{"formula": "N dangling bond (backed by two Si) with added H near the interface of Si₃N₄ on the polar faces of GaN", "case": "interface 2 between GaN (N face, (0001̄)) and amorphous Si₃N₄, 2.5 Å into the Si₃N₄", "xc": "r2SCAN", "remark": "one site in one model; a lower structure may be missing; a form with H as a separate proton is probably lower; not checked against measurements", "binding energy (positive if bound) relative to interstitial H 1.8 Å into the amorphous Si3N4 (Fermi level at the VBM of GaN) [eV]": -2.25}